Calculated properties

Formula  Symmetry  System  Theory  Remark  Result
kusachiite (Bi₂CuO₄)  -  nickel atom occupying a bismuth lattice site, 1 in 8  PBEsol  not the ground state; doubtful: the cells may be in different spin or electronic states, so their differences needn't come from the stated change  spin polarisation near the Fermi level 4.58 %; net spin moment of the cell 2.723 μB
Pt₂CuAl  I4/mmm  (100) face, 6.0 Å film  optB88-vdW  -  density of states within about 0.2 eV of the Fermi level 0.374 states/eV per atom